r2SCAN gives interstitial Pd in diamond cubic Si in Fd-3m (in the lowest form on its migration path) (remark: this method missed its lab check) a V_rel (q = 0) of 7.8 Å^3.
r2SCAN gives Sb on C's site in C in Fd-3m (in its lowest form at each charge) a V_rel (q = 0) of 18.0 Å^3, a rate of change of formation energy with (001) in-plane biaxial tensile strain at charge 0 of -906 meV/%, a lowest slope of formation energy vs. tensile strain among defect orientations, uniaxial stress along [110], charge 0 of -506 meV/% and a dE_f/dε for uniaxial stress ∥ [110] (ε > 0 in tension, q = 0, max. over orientations) of -388 meV/%.
HSE06 predicts that interstitial N in α-Al2O3 in R-3c (in the lowest form on its migration path) (remark: not checked against measurements) has a defect relaxation volume in charge state -3 at EF = E_VBM of 15.8 Å^3 and a defect relaxation volume in charge state -3 at EF = E_CBM of -8.8 Å^3.
r2SCAN predicts that Cl at a substitutional site in hexagonal ruthenium in P6₃/mmc, #194 has a relaxation volume V_rel calculated with a supercell of 216 lattice sites of 4.5 Å^3, a shortest defect–Ru distance of 2.31 angstrom, a distance of the Cl defect atom from the centre of its site of 0.53 angstrom and a Bader net charge of the chlorine atom forming the defect of -0.49 e.
r2SCAN gives the Cr interstitial in monoclinic ordered Hf₀.₅Zr₀.₅O₂ in Pc, #7 (an ordered alloy, in the lowest form on its migration path) (remark: a rival form or path lies close; not checked against measurements) a defect relaxation volume in charge state +3 at EF = E_VBM of 19.3 Å^3 and a defect relaxation volume in charge state +3 at EF = E_CBM of 25.5 Å^3.
r2SCAN gives Fe on In's site next to a vacancy of In in bixbyite In2O3 in Ia-3 (in the lowest form on its migration path) (remark: a rival form or path lies close; an unsure charge correction; not checked against measurements) a defect relaxation volume in charge state -3 at EF = E_VBM of 1.5 Å^3 and a defect relaxation volume in charge state -3 at EF = E_CBM of -14.7 Å^3.
DD-r2SCAN gives the N vacancy in β-silicon nitride in P6₃/m, #176 (in its lowest form at each charge) (remark: not checked against measurements) a V_rel (q = 0) of -1.9 Å^3.
r2SCAN gives the N interstitial in cubic trinickel silicide in Pm3̄m, #221 (most stable site, N next to 6 Ni) (remark: rough, from a coarse k-mesh) a relaxation volume of 10.8 Å^3.
HSE06 predicts that the H interstitial in wurtzite gallium nitride (in its lowest form at each charge) (remark: not checked against measurements) has a defect relaxation volume in charge state +1 at EF = E_VBM of 7.0 Å^3, a defect relaxation volume in charge state +1 at EF = E_CBM of 13.1 Å^3, a gradient of formation energy against tensile biaxial strain, (001) plane, charge +1, p-type limit (EF at VBM) of -114 meV/% and a linear coefficient of E_f(ε) for uniaxial stress in the [100] direction, ε > 0 in tension, charge state +1, εF at the VBM of -39 meV/%.
DD-r2SCAN gives a F dopant on an O site adjacent to the Ga vacancy in beta-gallium oxide in C2/m, #12 (in its lowest form at each charge) (remark: not checked against measurements) a V_rel (q = 0) of -1.2 Å^3.
r2SCAN (VASP) gives Cu substituting for Sc at the (111) antiphase boundary in cubic scandium trialuminide in Pm3̄m, #221 (with a shift of 1/2[1-10]) a ΔV_rel at a site remote from the fault plane of -4.7 Å^3.
r2SCAN predicts that a F dopant on an O site in monoclinic hafnium oxide in P2₁/c, #14 (in its lowest form at each charge) (remark: not checked against measurements) has a defect relaxation volume in charge state -1 at EF = E_VBM of 5.0 Å^3, a defect relaxation volume in charge state -1 at EF = E_CBM of 4.1 Å^3, a gradient of formation energy against tensile biaxial strain, (001) plane, charge -1, p-type limit (EF at VBM) of -83 meV/% and a linear coefficient of E_f(ε) for uniaxial stress in the [100] direction, ε > 0 in tension, charge state -1, εF at the VBM of -88 meV/%.
HSE06 predicts that a Ni dopant on an Al site in wurtzite aluminum nitride in P6₃mc, #186 (in its lowest form at each charge) (remark: not checked against measurements) has a defect relaxation volume in charge state -1 at EF = E_VBM of 3.9 Å^3, a defect relaxation volume in charge state -1 at EF = E_CBM of -3.1 Å^3, a gradient of formation energy against tensile biaxial strain, (001) plane, charge -1, p-type limit (EF at VBM) of -196 meV/%, a strain sensitivity of the defect formation energy under [100] uniaxial tensile stress, signed minimum over orientations (q = -1, Fermi level at VBM) of -76 meV/% and a max. dE_f/dε over orientations (uniaxial stress ∥ [100], tensile ε > 0, q = -1, EF = E_VBM) of -56 meV/%.
r2SCAN gives a Ga dopant on a Ti site in C54 titanium disilicide in Fddd, #70 (remark: not checked against measurements) a relaxation volume of 3.1 Å^3, a dE_f/dε for biaxial strain in the (001) plane, tension positive of -10 meV/% and a strain derivative of the defect formation energy under uniaxial tension along [100] of 25 meV/%.
r2SCAN gives interstitial F next to interstitial O in zinc-blende SiGe in F-43m (an ordered alloy, in its lowest form at each charge) (remark: not checked against measurements) a defect relaxation volume in charge state -1 at EF = E_VBM of 15.6 Å^3, a defect relaxation volume in charge state -1 at EF = E_CBM of 18.4 Å^3, a min. slope of formation energy vs. (001) biaxial tensile strain across orientational variants of the defect, q = -1, EF = VBM of -115 meV/%, a maximum dE_f/dε over defect orientations for biaxial tensile strain in the (001) plane, q = -1, EF at the VBM of -103 meV/%, a strain sensitivity of the defect formation energy under [110] uniaxial tensile stress, signed minimum over orientations (q = -1, Fermi level at VBM) of -102 meV/% and a max. dE_f/dε over orientations (uniaxial stress ∥ [110], tensile ε > 0, q = -1, EF = E_VBM) of 3 meV/%.
r2SCAN (VASP) predicts that antimony replacing gallium at the intrinsic stacking fault on the (111) plane in cubic gallium arsenide in F4̄3m, #216 (charge 0) has a ΔV_rel at a site remote from the fault plane of 21.1 Å^3.
r2SCAN predicts that Bᵢ migration in tetragonal copper dialuminide in I4/mcm, #140 (at the highest saddle for diffusion along [001], B next to 4 Al and 2 Cu) (remark: rough, from a coarse k-mesh) has a relaxation volume of 8.5 Å^3.
r2SCAN gives B trapped at a vacancy of Co in CoAl in Pm-3m (B next to 8 Al and 6 Co) (remark: run without spin, though r2SCAN would give the crystal moments; rough, from a coarse k-mesh) a relaxation volume of -1.4 Å^3.
PBEsol predicts that a B dopant on a La site adjacent to the La vacancy in hexagonal lanthanum oxide (in the lowest form on its migration path) (remark: a rival form or path lies close; not checked against measurements) has a defect relaxation volume in charge state -3 at EF = E_VBM of 9.1 Å^3 and a defect relaxation volume in charge state -3 at EF = E_CBM of 8.1 Å^3.
r2SCAN predicts that the Si vacancy in tetragonal hafnium silicate in I4₁/amd, #141 (in its lowest form at each charge) (remark: a doubtful state; not checked against measurements) has a defect relaxation volume in charge state -4 at EF = E_VBM of 6.7 Å^3, a defect relaxation volume in charge state -4 at EF = E_CBM of -9.2 Å^3, a gradient of formation energy against tensile biaxial strain, (001) plane, charge -4, p-type limit (EF at VBM) of -1 meV/%, a strain sensitivity of the defect formation energy under [100] uniaxial tensile stress, signed minimum over orientations (q = -4, Fermi level at VBM) of -6 meV/% and a max. dE_f/dε over orientations (uniaxial stress ∥ [100], tensile ε > 0, q = -4, EF = E_VBM) of 5 meV/%.
r2SCAN predicts that an Al self-interstitial in tetragonal Al₃Hf intermetallic in I4/mmm, #139 (D022 structure) (remark: a host atom left its site as it relaxed; another form has nearly the same energy) has a relaxation volume V_rel calculated with a supercell of 256 lattice sites of 17.0 Å^3 and a shortest defect–Al distance of 2.40 angstrom.
r2SCAN gives interstitial N in monoclinic ZrO2 in P21/c (in its lowest form at each charge) (remark: not checked against measurements) a defect relaxation volume in charge state -1 at EF = E_VBM of 7.0 Å^3, a defect relaxation volume in charge state -1 at EF = E_CBM of 6.9 Å^3, a gradient of formation energy against tensile biaxial strain, (001) plane, charge -1, p-type limit (EF at VBM) of -82 meV/% and a linear coefficient of E_f(ε) for uniaxial stress in the [100] direction, ε > 0 in tension, charge state -1, εF at the VBM of -65 meV/%.
DD-r2SCAN gives the Ga vacancy in CuAu-type In₀.₅Ga₀.₅As (an ordered alloy, in its lowest form at each charge) (remark: not checked against measurements) a defect relaxation volume in charge state -3 at EF = E_VBM of -12.3 Å^3, a defect relaxation volume in charge state -3 at EF = E_CBM of -60.2 Å^3, a gradient of formation energy against tensile biaxial strain, (001) plane, charge -3, p-type limit (EF at VBM) of 124 meV/% and a sensitivity of the formation energy to tensile strain along [100] of the tetragonal unit cell with transverse directions stress-free, charge state -3, EF = VBM of 61 meV/%.
HSE06 predicts that As at a substitutional site adjacent to P at a substitutional site in diamond-cubic germanium in Fd3̄m, #227 (in its lowest form at each charge) has a V_rel (q = 0) of 0.3 Å^3, a rate of change of formation energy with (001) in-plane biaxial tensile strain at charge 0 of -2 meV/%, a lowest slope of formation energy vs. tensile strain among defect orientations, uniaxial stress along [110], charge 0 of -35 meV/% and a dE_f/dε for uniaxial stress ∥ [110] (ε > 0 in tension, q = 0, max. over orientations) of 33 meV/%.